BaZrPI [R3m]; PBE (remark: doubtful); density of electronic states g(E) within roughly 0.2 eV on either side of the Fermi level 0.364 states/eV per atom
Pt4GeSi3 [Pm], lattice fixed to that of Ni4GeSi3; LDA; density of electronic states g(E) within roughly 0.2 eV on either side of the Fermi level 0.200 states/eV per atom
Au2PbBi2 [Cmcm], lattice fixed to that of Au2PbSb2; optB88-vdW; density of electronic states g(E) within roughly 0.2 eV on either side of the Fermi level 0.541 states/eV per atom
Li3La [Pm-3m]; r2SCAN; density of electronic states g(E) within roughly 0.2 eV on either side of the Fermi level 1.351 states/eV per atom; ⟨vF⟩ 1.285 10⁵ m/s; energy difference ΔE with respect to the Fm-3m phase 89.14 meV atom⁻¹
PbGe7 [Pmm2], shear strain of +3% between the [100] and [010] directions; PBEsol; density of electronic states g(E) within roughly 0.2 eV on either side of the Fermi level 0.082 states/eV per atom; energy relative to the unstrained structure 1.794 meV atom⁻¹; shear stress component 0.770 GPa
Li2AuAgSn2 [P-6m2]; RPBE+D3; density of electronic states g(E) within roughly 0.2 eV on either side of the Fermi level 0.284 states/eV per atom
B2 ruthenium aluminide; PBEsol; density of electronic states g(E) within roughly 0.2 eV on either side of the Fermi level 0.785 states/eV per atom; ⟨vF⟩ 5.625 10⁵ m/s
Pt3NiGe2Si2 [Pm], (001) in-plane biaxial strain of -1.2%; PBE; density of electronic states g(E) within roughly 0.2 eV on either side of the Fermi level 0.304 states/eV per atom; energy relative to the unstrained structure 3.282 meV atom⁻¹; mean in-plane stress σ∥ (positive = tensile) -2.773 GPa
Co3Pd3In2Sn2 [Pmm2], lattice fixed to that of Co3Pd3In2Bi2; revPBE; density of electronic states g(E) within roughly 0.2 eV on either side of the Fermi level 0.915 states/eV per atom; spin polarization around the Fermi energy -42.72 %; maximum spin magnetic moment on a single atom 1.418 Bohr magnetons
Ti2AgIn [P4mm], uniaxial strain ε = -1% along [100]; PBEsol; density of electronic states g(E) within roughly 0.2 eV on either side of the Fermi level 0.953 states/eV per atom; ⟨vF⟩ 2.708 10⁵ m/s
CoCuSnBi [P3m1]; PBE; density of electronic states g(E) within roughly 0.2 eV on either side of the Fermi level 0.681 states/eV per atom; ⟨vF⟩ 4.577 10⁵ m/s; ħω_p (directional average) 4.623 eV; ħω_p,ab 5.156 eV; bare c-axis plasma frequency ωp,c 3.307 eV; directionally averaged resistivity–mean free path product 11.54 10⁻¹⁶ Ω m²
PtPd2Ni3Si3 [Amm2], (010) in-plane biaxial strain of -0.8%; PBE; density of electronic states g(E) within roughly 0.2 eV on either side of the Fermi level 0.249 states/eV per atom; energy relative to the unstrained structure 1.024 meV atom⁻¹; mean in-plane stress σ∥ (positive = tensile) -1.721 GPa
CoCu [P6_3/mmc], uniaxial strain ε = +0.8% along [1-100]; PBEsol; density of electronic states g(E) within roughly 0.2 eV on either side of the Fermi level 1.054 states/eV per atom; ⟨vF⟩ 3.080 10⁵ m/s; spin polarization around the Fermi energy -66.72 %; maximum spin magnetic moment on a single atom 1.528 Bohr magnetons; energy relative to the unstrained structure 0.509 meV atom⁻¹; axial stress under uniaxial loading (tensile positive) 1.898 GPa
CrNbS4 [Cmmm]; LDA; density of electronic states g(E) within roughly 0.2 eV on either side of the Fermi level 0.583 states/eV per atom; spin polarization around the Fermi energy 15.32 %; maximum spin magnetic moment on a single atom 1.972 Bohr magnetons
WZrN2 [P6_3/mmc]; LDA; density of electronic states g(E) within roughly 0.2 eV on either side of the Fermi level 0.478 states/eV per atom
NbWSe4, freestanding sheet, in-plane strain: +1%, biaxial; PBE; density of electronic states g(E) within roughly 0.2 eV on either side of the Fermi level 0.551 states/eV per atom
PdAuBi8 [C222]; PBE; density of electronic states g(E) within roughly 0.2 eV on either side of the Fermi level 0.581 states/eV per atom
Ni2PdIn3 [Cmmm], (001) in-plane biaxial strain of +2%; PBEsol; density of electronic states g(E) within roughly 0.2 eV on either side of the Fermi level 0.527 states/eV per atom; energy relative to the unstrained structure 10.45 meV atom⁻¹; mean in-plane stress σ∥ (positive = tensile) 4.373 GPa
TaVC2 [R-3m]; PBEsol; density of electronic states g(E) within roughly 0.2 eV on either side of the Fermi level 0.416 states/eV per atom; ⟨vF⟩ 4.864 10⁵ m/s
TaNbC2 [R-3m], (0001) in-plane biaxial strain of +1.5%; r2SCAN+D3(BJ); density of electronic states g(E) within roughly 0.2 eV on either side of the Fermi level 0.332 states/eV per atom; ⟨vF⟩ 7.576 10⁵ m/s; energy relative to the unstrained structure 10.02 meV atom⁻¹; mean in-plane stress σ∥ (positive = tensile) 9.300 GPa
TaWS3Se, freestanding sheet, εyy = +2%, other strain components zero, y in-plane and ⊥ shortest lattice vector; r2SCAN+rVV10; density of electronic states g(E) within roughly 0.2 eV on either side of the Fermi level 0.425 states/eV per atom
cubic Laves phase CaPd2, at 8 GPa; revTPSS; density of electronic states g(E) within roughly 0.2 eV on either side of the Fermi level 0.565 states/eV per atom
Ti2P [P-62m]; PBEsol; density of electronic states g(E) within roughly 0.2 eV on either side of the Fermi level 0.849 states/eV per atom
V2WCrN2 [P4mm], on the lattice of Nb2WCrN2; PBEsol (remark: doubtful); density of electronic states g(E) within roughly 0.2 eV on either side of the Fermi level 0.671 states/eV per atom